| compound | case | method | remark | thermochemical threshold energy at 0 K [eV] |
|---|---|---|---|---|
| the gas-phase ion-pair formation e⁻ + Ta(NH2)3 → Ta(NH2)2⁺ + NH2⁻ + e⁻ | - | ωB97M-V//ωB97X-D3(BJ) | not checked against measurements; a ground state's spin is unsure | 10.09 |
| the gas-phase dissociative ionization e⁻ + ScCl2(NCO) → ScCl(NCO) + Cl⁺ + 2 e⁻ | - | r2SCAN-D4//ωB97X-D3(BJ) | not checked against measurements | 18.38 |
| the gas-phase dissociative ionization e⁻ + BH2(NMe3) → BH2⁺ + NMe3 + 2 e⁻ | - | PBE0-D3(BJ)//ωB97X-D3(BJ) | not checked against measurements | 10.17 |
| gas-phase dissociative ionization e⁻ + ZnH(hmds) → ZnH + hmds⁺ (rearranged) + 2 e⁻ | hmds: bis(trimethylsilyl)amido | r2SCAN-D4//ωB97X-D3(BJ) | not checked against measurements | 9.61 |
| the gas-phase dissociative electron attachment e⁻ + Zr(OH)2 → Zr(OH)⁻ + OH | - | PBE0-D3(BJ)//ωB97X-D3(BJ) | not checked against measurements; a ground state's spin is unsure | 4.86 |
| ionizing electron–Te(CF3)2 collision in the gas phase that yields the Te(CF3) cation, a neutral CF3 fragment and 2 free electrons | - | PBE0-D3(BJ)//ωB97X-D3(BJ) | not checked against measurements | 11.25 |
| reaction InH2(g) + e⁻ → InH⁺(g) + H⁻(g) + e⁻ | - | B2GP-PLYP-D3(BJ)//ωB97X-D3(BJ) | not checked against measurements | 8.74 |
| the gas-phase dissociative electron attachment e⁻ + WCp(CO) → WCp⁻ + CO | - | B2GP-PLYP-D3(BJ)//ωB97X-D3(BJ) | not checked against measurements; a ground state's spin is unsure; spin-contaminated | 1.56 |